Simulation summary

r2SCAN+rVV10 gives the reaction O-H* + HfCp(NMe2)3 → O-Hf(C5H5)(NMe2)2* + HNMe2 (HfCp(NMe2)3 = (cyclopentadienyl)tris(dimethylamido)hafnium) on hydroxylated monoclinic ZrO2(-111) with 4.5 bridging OH nm⁻² (1.33 nm² supercell) a H-N distance at the transition state (a bond that the reaction forms) of 1.44 Å, a Hf-O distance at the transition state (a bond that the reaction forms) of 2.09 Å, a O-H distance at the transition state (a bond that the reaction breaks) of 1.07 Å, a Hf-N distance at the transition state (a bond that the reaction breaks) of 2.31 Å, a lower bound on the transition state's imaginary frequency of 197 cm-1 and a zero-point correction to the transition-state energy (relative to the separated reactants) of 0.06 eV.
r2SCAN+rVV10 gives the reaction O-H* + SiMe2(nOct)(NMe2) → O-SiMe2(nOct)* + HNMe2 (SiMe2(nOct)(NMe2) = (dimethylamino)dimethyl(octyl)silane) on methylated amorphous SiO2 with 2.8 × 10¹⁴ Si-CH3/cm² and 1.4 × 10¹⁴ OH/cm² (SiOCH model) (2.90 nm² supercell) (remark: one patch of a glass that a learned potential made; the slab may have a lower form) a H-N distance at the transition state (a bond that the reaction forms) of 1.03 Å, a Si-O distance at the transition state (a bond that the reaction forms) of 2.31 Å, a O-H distance at the transition state (a bond that the reaction breaks) of 1.84 Å, a Si-N distance at the transition state (a bond that the reaction breaks) of 1.91 Å, a lower bound on the transition state's imaginary frequency of 65 cm-1 and a zero-point correction to the transition-state energy (relative to the separated reactants) of 0.17 eV.
r2SCAN+rVV10 gives the reaction NH2* + aniline → NHPh* + NH3 (surface group's replacement) on AlN(10-10) with NH2 and H coadsorbed on all surface Al and N sites, respectively (one per site) (0.93 nm² supercell) a H-N distance at the transition state (a bond that the reaction forms) of 1.02 Å, a Al-N distance at the transition state (a bond that the reaction forms) of 2.41 Å, a N-H distance at the transition state (a bond that the reaction breaks) of 2.23 Å and a Al-N distance at the transition state (a bond that the reaction breaks) of 2.02 Å.
r2SCAN+rVV10 predicts that the reaction thiophene → C4H3S* + H* (by C-H scission, with the H going to the surface's N) on clean TiN(100) surface (1.16 nm² supercell) (remark: its electronic state is in doubt) has a H-N distance at the transition state (a bond that the reaction forms) of 1.29 Å, a C-H distance at the transition state (a bond that the reaction breaks) of 1.43 Å and a lower bound on the transition state's imaginary frequency of 1231 cm-1.